First-principles data

Calculations on BaPaUO6 (P-31c) with r²SCAN yield an electron mass (in the ab plane) of 3.5 m_e and an electron mass (along c) of 21 m_e.
With r²SCAN+rVV10, we obtain for C16H12N6Pd (P21/c) an electron mass (at 3° from the normal to the bc plane) of 1.5 m_e, an electron mass (along b) of 1.6 m_e and an electron mass (at 3° from c) of 11 m_e.
With r²SCAN, we obtain for CmIO5 (C2/c) an electron mass (normal to the bc plane) of 0.35 m_e, an electron mass (along b) of 0.56 m_e and an electron mass (along c) of 0.84 m_e.
With r²SCAN, we obtain for Sr3CeNp2N6 (C2/m) an electron mass (along b) of 1.1 m_e, an electron mass (normal to the ab plane) of 1.2 m_e and an electron mass (along a) of 1.8 m_e.
Calculations on RbLiPaS3 (P21/m) with r²SCAN+rVV10 yield an electron mass (along b) of 6.0 m_e and an electron mass (at 3° from the normal to the bc plane) of 31 m_e.
With r²SCAN+rVV10, we obtain for C18H12Br2N2Pd (P-1) an electron mass (at 5° from c) of 2.3 m_e, an electron mass (at 8° from the normal to the ac plane) of 10 m_e and an electron mass (at 5° from the normal to the bc plane) of 33 m_e.
Calculations on LaCuPBr (R-3m) with r²SCAN+rVV10 yield an electron mass (in the ab plane) of 0.75 m_e and an electron mass (along c) of 1.1 m_e.
With r²SCAN, we obtain for Hf2N2Se (P-3m1) an electron mass (in the ab plane) of 0.36 m_e and an electron mass (along c) of 0.71 m_e.
Calculations on CrI2·2H2O (C2/m) with r²SCAN+U+rVV10 yield an electron mass (at 2° from [10−1]) of 1.1 m_e, an electron mass (at 23° from the normal to the ab plane) of 1.6 m_e and an electron mass (along b) of 3.8 m_e.
With r²SCAN, we obtain for Sr3(BH4)3(BO3) (Cmc21) an electron mass (along c) of 0.68 m_e, an electron mass (along a) of 0.81 m_e and an electron mass (along b) of 1.1 m_e.
Calculations on Sr2AlSbSe5 (Cmc21) with r²SCAN+rVV10 yield an electron mass (along a) of 0.20 m_e, an electron mass (along b) of 3.9 m_e and an electron mass (along c) of 5.1 m_e.
With r²SCAN, we obtain for CsCe(SeO4)2 (P-3) an electron mass (in the ab plane) of 11 m_e.
With r²SCAN, we obtain for Ba3LaRuIrO9 (P63mc) an electron mass (in the ab plane) of 3.4 m_e and an electron mass (along c) of 41 m_e.
With r²SCAN+rVV10, we obtain for ZnGa2Te2S2 (P1) an electron mass (at 15° from [01−1]) of 0.18 m_e, an electron mass (at 18° from a) of 0.24 m_e and an electron mass (at 10° from [111]) of 0.35 m_e.
With r²SCAN, we obtain for Ca2AmSbO6 (Pc) an electron mass (at 8° from the normal to the ab plane) of 5.3 m_e, an electron mass (along b) of 16 m_e and an electron mass (at 8° from a) of 21 m_e.
Calculations on CsAcTiO4 (P21/m) with r²SCAN yield an electron mass (at 2° from the normal to the bc plane) of 0.52 m_e, an electron mass (along b) of 0.53 m_e and an electron mass (at 2° from c) of 0.80 m_e.
With r²SCAN+U, we obtain for Li2CeCoO4 (I-42m) an electron mass (in the ab plane) of 32 m_e and an electron mass (along c) of 5.4 m_e.
With r²SCAN, we obtain for Ag2ZnF8 (P21/c) an electron mass (at 29° from [101]) of 0.71 m_e and an electron mass (at 9° from [10−1]) of 1.6 m_e.
Calculations on NaSnMoF6 (P-31c) with r²SCAN+U yield an electron mass (in the ab plane) of 1.0 m_e and an electron mass (along c) of 0.76 m_e.
Calculations on Cs3NaAg2H6 (P-3m1) with r²SCAN yield an electron mass (in the ab plane) of 0.99 m_e and an electron mass (along c) of 19 m_e.
With r²SCAN, we obtain for LaAcCrN4 (P21/m) an electron mass (along b) of 1.1 m_e, an electron mass (at 12° from c) of 1.5 m_e and an electron mass (at 12° from the normal to the bc plane) of 4.1 m_e.
With r²SCAN, we obtain for PbBiO2Br (Cmcm) an electron mass (along c) of 0.25 m_e, an electron mass (along a) of 0.27 m_e and an electron mass (along b) of 0.73 m_e.
Calculations on C12H10Br2N2Zn (P-1) with r²SCAN+rVV10 yield an electron mass (at 9° from b) of 2.3 m_e, an electron mass (at 15° from the normal to the bc plane) of 5.2 m_e and an electron mass (at 23° from [10−1]) of 8.6 m_e.
Calculations on V5O9 (P1) with r²SCAN+U yield an electron mass (at 25° from the normal to the bc plane) of 3.6 m_e, an electron mass (at 20° from [1−11]) of 5.5 m_e and an electron mass (at 16° from b) of 17 m_e.